Calculated properties

Within r2SCAN, a sheet of ScSbSe2Te (remark: doubtful) is found to have a valence band maximum below the vacuum level of 6.30 eV.
Within r2SCAN+rVV10, a sheet of W2Se3Te (+2% biaxial strain in its plane) (remark: doubtful) is found to have a valence band maximum below the vacuum level of 5.50 eV.
A sheet of WMo3S8 (+1.5% uniaxial strain along a shortest lattice vector) was studied in r2SCAN, where its valence band maximum below the vacuum level equals 6.00 eV.
Within MS2, a 2D sheet of ZrSSe (remark: doubtful) is found to have a valence band maximum below the vacuum level of 6.12 eV.